{"compound": "rhombohedral Al5PAs4", "space_group": "R3m, rhombohedral", "system": "+3% biaxial strain in the (0001) plane, other dimensions held", "method": "GGA-PBE", "average nearest-neighbor distance [Å]": 2.485, "d_min(P–first shell) [Å]": 2.407, "largest P–ligand distance in the first coordination shell [Å]": 2.497}
{"compound": "tetragonal Cu2GaAlSe4", "space_group": "I-4, tetragonal", "system": "+3% uniaxial strain along [100]", "method": "GGA-PBEsol", "volume per atom [Å3/atom]": 21.6}
{"compound": "orthorhombic MoAl2", "space_group": "Cmmm, orthorhombic", "method": "RPBE", "density of states within about 0.2 eV of the Fermi energy [states/eV per atom]": 0.746}
{"compound": "tetragonal SrRuO3", "space_group": "I4/mcm, tetragonal", "method": "SevenNet-l3i5 (machine-learned potential)", "energy relative to the C2/m phase [meV atom⁻¹]": -25.09}